Simulation summary

According to RPBE//r2SCAN+rVV10, the reaction Al(Me2amd)2* + F* + H(Me2amd)(g) → Al(Me2amd)3* + HF(g) (Me2amd = N,N'-dimethylacetamidinate) at a top Al atom (originally bonded to 5 F) on α-AlF3(11-20) (1.39 nm² cell) (remark: not checked against measurements; a state may be metastable) has a reaction energy of ligand uptake of 3.19 eV.
According to rev-vdW-DF2//r2SCAN+rVV10, the reaction Zr(NMe2)3* + F* + HNMe2(g) → Zr(NMe2)4* + HF(g) at a top Zr atom (originally bonded to 6 F) on (-111) crystal plane of beta-phase ZrF4, as a surface (1.80 nm² cell) (remark: not checked against measurements; a state may be metastable) has a reaction energy of ligand uptake of 1.20 eV.
According to ωB97M-V//r2SCAN+rVV10, the reaction Zr(acnac)2* + Hacnac(g) → Zr(acnac)3* + H* (on O) (acnac = 4-iminopent-2-en-2-olate) at a top Zr atom (originally bonded to 6 O) on ZrO2(-111) (monoclinic phase, bare surface) (1.33 nm² cell) (remark: not checked against measurements; a state may be metastable; crowded by its periodic images; the last uptake includes an O atom's return to its site) has a reaction energy of ligand uptake of -0.85 eV.